We ran TASK on an O vacancy near the interface of amorphous Al2O3 on β-Ga2O3(-201) (0.7 Å into the amorphous Al2O3 from interface 2, at a site bonded to 2 Al + 2 Ga) (remark: one site in one model; a lower structure may be missing; the same calculation in HSE06 missed its lab check) and found that its ε(+2/0) − E_VBM(β-Ga₂O₃) is 3.20 eV.